Simulation summary

a (001) superlattice of rutile TiO2 and GeO2, 3 and 1 cation planes in turn, stress-free
functional: PBEsol
remark: not checked against measurements
energy with respect to 0.75 rutile TiO2 + 0.25 rutile GeO2: 57.9 meV per formula unit